Trimethoxy(propyl)silane adsorbed on bare cubic TaN(100), distorted (lateral cell area: 1.54 nm²) was studied in RPBE//r²SCAN+rVV10 (remark: not checked against measurements; a structure isn't fully relaxed; its electronic state is in doubt; the ideal slab's distortion is peculiar to this cell), where its molecular adsorption energy (negative if bound) equals -0.54 eV.

MoF6 adsorbed on a full inhibitor layer of butanethiol (bound by BuSH → C4H9S* + ½ H2; 6.1 per nm²) on clean tungsten (110) surface (lateral cell area: 1.48 nm²) was studied in r²SCAN+rVV10 (remark: not checked against measurements; the adsorbed precursor is ionized, so this holds only at about one per cell), where its molecular adsorption energy (negative if bound) equals -1.67 eV.

Within optB88-vdW//r²SCAN+rVV10, bis(ethylcyclopentadienyl)ruthenium adsorbed on a full inhibitor layer of butanethiol (bound by BuSH → C4H9S* + ½ H2; 7.0 per nm²), less one molecule per cell, on clean rhodium (111) surface (lateral cell area: 0.99 nm²) (remark: not checked against measurements; its electronic state is in doubt; r2SCAN+rVV10's magnetism here may be an artefact; the reference layer relaxed to a lower form) is found to have a molecular adsorption energy (negative if bound) of -0.93 eV.

RuO4 adsorbed on (2×1)-reconstructed Si(100) with each dimer capped by one NH₂ and one H (NH₂ groups all on the same side of the row) (lateral cell area: 1.18 nm²) was studied in rev-vdW-DF2//r²SCAN+rVV10 (remark: not checked against measurements; a lower, reacted state exists; an electron probably moves on adsorption), where its molecular adsorption energy (negative if bound) equals -0.67 eV.

TiI4 adsorbed on a full inhibitor layer of (dimethylamino)trimethylsilane (bound by SiMe3(NMe2) + H* → SiC3H9* + C2H7N; 0.7 per nm²) on methylated amorphous SiO₂ with 2.8 Si-CH₃/nm² and 1.4 OH/nm² (model of SiOCH) (lateral cell area: 1.45 nm²) was studied in r²SCAN+rVV10 (remark: not checked against measurements; one patch of a glass that a learned potential made; the slab may have a lower form), where its molecular adsorption energy (negative if bound) equals -0.60 eV.

Within rev-vdW-DF2//r²SCAN+rVV10, AlCl3 adsorbed on a full inhibitor layer of butanethiol (bound by BuSH → C4H9S* + ½ H2; 5.9 per nm²), less one molecule per cell, on bare Mo(110) (1.54 nm² cell) (remark: not checked against measurements; it binds more strongly between the inhibitors) is found to have a molecular adsorption energy (negative if bound) of -0.49 eV.

Within rev-vdW-DF2//r²SCAN+rVV10, Mo(CO)6 adsorbed on a full inhibitor layer of ethanethiol (bound by EtSH → C2H5S* + ½ H2; 5.0 per nm²), less one molecule per cell, on clean (100)-oriented TiN surface (lateral cell area: 1.78 nm²) (remark: not checked against measurements) is found to have a molecular adsorption energy (negative if bound) of -0.41 eV.

Within rev-vdW-DF2//r²SCAN+rVV10, (1,3-cyclohexadiene)(methylcyclopentadienyl)iridium adsorbed on clean copper (111) surface (lateral cell area: 0.88 nm²) (remark: this method missed its lab check on desorption) is found to have a molecular adsorption energy (negative if bound) of -0.67 eV.

(cyclopentadienyl)trimethoxohafnium adsorbed on a full inhibitor layer of (dimethylamino)trimethylsilane (bound by SiMe3(NMe2) + H* → SiC3H9* + C2H7N; 2.5 per nm²), less one molecule per cell, on a-HfO₂ with an OH site density of 6.7 sites/nm² (lateral cell area: 1.19 nm²) was studied in optB88-vdW//r²SCAN+rVV10 (remark: not checked against measurements; one patch of a glass that a learned potential made), where its molecular adsorption energy (negative if bound) equals -1.65 eV.

Within rev-vdW-DF2//r²SCAN+rVV10, tricarbonyl(trimethylenemethane)ruthenium adsorbed on a full inhibitor layer of aniline (bound by aniline → aniline*; 1.3 per nm²), less one molecule per cell, on bare Ir(111) (1.59 nm² cell) (remark: not checked against measurements) is found to have a molecular adsorption energy (negative if bound) of -2.78 eV.

Bis(ethylbenzene)molybdenum adsorbed on clean cobalt (0001) surface (lateral cell area: 1.47 nm²) was studied in rev-vdW-DF2//r²SCAN+rVV10 (remark: this method missed its lab check on desorption; a structure isn't fully relaxed; the adsorbed molecule has a nearly broken bond), where its molecular adsorption energy (negative if bound) equals -1.69 eV.

Within rev-vdW-DF2//r²SCAN+rVV10, RuO4 adsorbed on a full inhibitor layer of benzaldehyde (bound by benzaldehyde → C7H5O* + ½ H2; 2.5 per nm²) on bare Ru(0001) (1.57 nm² cell) (remark: not checked against measurements) is found to have a molecular adsorption energy (negative if bound) of -1.42 eV.

Within optB88-vdW//r²SCAN+rVV10, bis(ethylcyclopentadienyl)ruthenium adsorbed on a full inhibitor layer of butylphosphonic acid (bound by BuPO3H2 + OH* → PC4H10O3* + H2O; 3.4 per nm²) on OH-terminated a-MoO₃ (4.1 OH/nm²) as a model for molybdenum native oxide (lateral cell area: 1.46 nm²) (remark: not checked against measurements; one patch of a glass that a learned potential made) is found to have a molecular adsorption energy (negative if bound) of -1.06 eV.

Bis(dimethylamino)dimethylsilane adsorbed on native cobalt oxide, modelled as wurtzite CoO(0001) with 5.7 bridging OH/nm² (lateral cell area: 1.40 nm²) was studied in optB88-vdW//r²SCAN+rVV10 (remark: not checked against measurements; includes a rearrangement of the surface; this method nearly closes the oxide's gap), where its molecular adsorption energy (negative if bound) equals -0.97 eV.

Within optB88-vdW//r²SCAN+rVV10, bis(acetylacetonato)dioxomolybdenum adsorbed on a full inhibitor layer of acetic acid (bound by AcOH + OH* → C2H3O2* + H2O; 5.4 per nm²) on a-Al₂O₃ with an OH site density of 7.2 sites/nm² (lateral cell area: 1.11 nm²) (remark: not checked against measurements; crowded by its periodic images; one patch of a glass that a learned potential made; the reference layer relaxed to a lower form; the slab has a lower form) is found to have a molecular adsorption energy (negative if bound) of -1.19 eV.

SiH3Cl adsorbed on Si₀.₅Ge₀.₅(100)-(2×1) with the dangling bond of each dimer atom saturated by one H (lateral cell area: 1.22 nm²) was studied in rev-vdW-DF2//r²SCAN+rVV10 (remark: not checked against measurements; one random arrangement of the alloy), where its molecular adsorption energy (negative if bound) equals -0.26 eV.

Tetrakis(dimethylamido)hafnium adsorbed on a full inhibitor layer of (dimethylamino)trimethylsilane (bound by SiMe3(NMe2) + H* → SiC3H9* + C2H7N; 2.8 per nm²), less one molecule per cell, on wurtzite-phase ZnO(0001) hydroxylated to a coverage of 5.6 bridge-bonded OH per nm² (lateral cell area: 1.44 nm²) was studied in HSE06-D3(BJ)//r²SCAN+rVV10 (remark: not checked against measurements; includes a rearrangement of the surface; the polar slab has an unscreened field), where its molecular adsorption energy (negative if bound) equals -1.85 eV.

MoO2Cl2 adsorbed on a full inhibitor layer of 3-hexyne (bound by hexyne + H* → C6H11*; 2.7 per nm²), less one molecule per cell, on model native oxide of W: a-WO₃, 4.1 OH nm⁻² (lateral cell area: 1.46 nm²) was studied in rev-vdW-DF2//r²SCAN+rVV10 (remark: not checked against measurements; one patch of a glass that a learned potential made), where its molecular adsorption energy (negative if bound) equals -0.45 eV.

H2 adsorbed on AlN(0001), with NH2 on three in four of the top Al atoms and NH3 on the rest, carrying the product of Mo(cht)(CO)3 → Mo(cht)(CO)2* + CO (lateral cell area: 1.00 nm²) was studied in rev-vdW-DF2//r²SCAN+rVV10 (remark: not checked against measurements; the polar slab has an unscreened field), where its molecular adsorption energy (negative if bound) equals -0.09 eV.

MoO2Cl2 adsorbed on a full inhibitor layer of acetylacetone (enol) (bound by Hacac + OH* → C5H7O2* + H2O; 3.1 per nm²) on amorphous Ta2O5 with 4.7 OH per nm² (1.27 nm² cell) was studied in optB88-vdW//r²SCAN+rVV10 (remark: not checked against measurements; one patch of a glass that a learned potential made; the adsorbed precursor has a lower state, perhaps behind a barrier; the slab has a lower form), where its molecular adsorption energy (negative if bound) equals -1.01 eV.

HfCl4 adsorbed on a full inhibitor layer of pinacolborane (bound by HBpin + H* → BC6H12O2* + H2; 1.7 per nm²), less one molecule per cell, on amorphous Si₃N₄ with 4.3 NH₂ and 4.3 NH per 100 Å² of surface (lateral cell area: 1.16 nm²) was studied in rev-vdW-DF2//r²SCAN+rVV10 (remark: not checked against measurements; one patch of a glass that a learned potential made; the slab has a lower form), where its molecular adsorption energy (negative if bound) equals -1.79 eV.

Within optB88-vdW//r²SCAN+rVV10, bis(ethylcyclopentadienyl)ruthenium adsorbed on a full inhibitor layer of aniline (bound by aniline → C6H6N* + H*; 2.7 per nm²), less one molecule per cell, on clean (010) surface of orthorhombic NiSi (Pnma, b < a and b < c) (lateral cell area: 1.13 nm²) (remark: not checked against measurements; crowded by its periodic images; the slab has a lower form) is found to have a molecular adsorption energy (negative if bound) of -1.49 eV.